Within r2SCAN+rVV10, Sn3Bi2 [#71] is found to have a lightness (L*) of 92, a CIELAB a* (+ red, − green) of -1, a CIELAB yellow-blue coordinate b* of -1 and a chroma C* of 1.

NiThI [C2/m] was studied in r2SCAN+rVV10, where its bare intraband plasma frequency ħω_p equals 1.74 eV, its smallest principal Drude plasma energy ħω_p equals 0.27 eV, its first (lowest) plasmon energy equals 14.91 eV, its solar energy absorption of an opaque layer equals 64 %, its luminous transmittance of a 10 nm thick film equals 46 % and its hyperbolic spectral bandwidth Δ(ħω) equals 0.00 eV.